| Compound | Space group | Method | Result |
|---|---|---|---|
| HfCrZn<sub>4</sub> | F-43m, cubic | r2SCAN | net magnetization 0.26 T; P(E<sub>F</sub>) -99 % |
| NaCdZn<sub>2</sub>F<sub>8</sub> | I-4, tetragonal | r2SCAN | net magnetization 0.079 T; P(E<sub>F</sub>) -100 % |
| C15 EuRh<sub>2</sub> | - | r2SCAN | net magnetization 1.33 T; P(E<sub>F</sub>) 72 % |
| CuMnPu2O8 | Cmmm | r²SCAN+U | net magnetization 0.65 T |
| Zr11Ni4Zn9 | Cmmm | r2SCAN | net magnetization 0.053 T; P(E<sub>F</sub>) -5 % |
| ScCo<sub>3</sub>B | Pm-3m, cubic | r2SCAN | net magnetization 0.067 T; P(E<sub>F</sub>) 2 % |
| K<sub>2</sub>NaHgF<sub>6</sub> | P2<sub>1</sub>/c, monoclinic | r2SCAN | net magnetization 0.072 T |
| MnIn<sub>4</sub>SnS<sub>8</sub> | R3m, rhombohedral | r2SCAN | net magnetization 0.18 T; P(E<sub>F</sub>) 64 % |
| Zr2VNi4As4 | Pm | r2SCAN | net magnetization 0.081 T; P(E<sub>F</sub>) 62 % |
| MgPaPuO<sub>6</sub> | P-31c, trigonal | r²SCAN+U | net magnetization 0.29 T |
| CoRh<sub>4</sub>Zn<sub>2</sub>Sn | P4/mmm, tetragonal | r2SCAN | net magnetization 0.35 T; P(E<sub>F</sub>) -30 % |
| NpTa<sub>3</sub>O<sub>10</sub> | Fddd, orthorhombic | r²SCAN+U | net magnetization 0.12 T |
| RaPtAsO6 | P312 | r2SCAN | net magnetization 0.086 T; P(E<sub>F</sub>) -98 % |
| Ag<sub>2</sub>MnBr<sub>6</sub> | Pnnm, orthorhombic | r²SCAN+U+rVV10 | net magnetization 0.15 T; P(E<sub>F</sub>) 70 % |
| La<sub>3</sub>MgAl<sub>2</sub>O<sub>9</sub> | P-3m1, trigonal | r2SCAN | net magnetization 0.069 T; P(E<sub>F</sub>) -92 % |
| V<sub>2</sub>Ni<sub>8</sub>Pt | C2/m, monoclinic | r2SCAN | net magnetization 0.22 T; P(E<sub>F</sub>) -34 % |
| Na<sub>2</sub>CaNpF<sub>8</sub> | I-4m2, tetragonal | r²SCAN+U | net magnetization 0.22 T |
| manganese(III) fluoride (MnF<sub>3</sub>) | P4/m, tetragonal | r²SCAN+U | net magnetization 0.79 T |
| Na<sub>2</sub>SrUBr<sub>8</sub> | P2/m, monoclinic | r²SCAN+U | net magnetization 0.055 T |
| MoZnSn<sub>4</sub> | I4/mcm, tetragonal | r2SCAN | net magnetization 0.033 T; P(E<sub>F</sub>) 1 % |
| Fe15Rh | Pm-3m | r2SCAN | net magnetization 2.51 T; P(E<sub>F</sub>) -65 % |
| NaSn<sub>2</sub>MoF<sub>8</sub> | P-1, triclinic | r²SCAN+U | net magnetization 0.18 T |
| La<sub>5</sub>InSn<sub>2</sub> | I4/mcm, tetragonal | r2SCAN | net magnetization 0.081 T; P(E<sub>F</sub>) 49 % |
| K<sub>2</sub>Pu<sub>2</sub>TiS<sub>6</sub> | C2/m, monoclinic | r²SCAN+rVV10 | net magnetization 0.40 T; P(E<sub>F</sub>) 100 % |
| CrIrSbO<sub>6</sub> | P4<sub>2</sub>nm, tetragonal | r²SCAN+U | net magnetization 0.24 T |
| Ni3Pt2 | R-3m | r2SCAN | net magnetization 0.55 T; P(E<sub>F</sub>) -52 % |
| KPu<sub>4</sub>Cl<sub>12</sub> | Im-3, cubic | r²SCAN+rVV10 | net magnetization 0.45 T; P(E<sub>F</sub>) 100 % |
| Y<sub>10</sub>PtAl<sub>3</sub> | P6<sub>3</sub>/mmc, hexagonal | r2SCAN | net magnetization 0.064 T; P(E<sub>F</sub>) 4 % |
| Fe<sub>2</sub>Pt<sub>5</sub> | C2/c, monoclinic | r2SCAN | net magnetization 0.96 T; P(E<sub>F</sub>) -57 % |
| Ca<sub>2</sub>Cu(PO<sub>4</sub>)<sub>2</sub> | P-1, triclinic | r²SCAN+U | net magnetization 0.069 T |
| La<sub>3</sub>NpO<sub>7</sub> | P-1, triclinic | r2SCAN | net magnetization 0.13 T |
| ZnAlF<sub>6</sub> | R-3, rhombohedral | r2SCAN | net magnetization 0.13 T; P(E<sub>F</sub>) -100 % |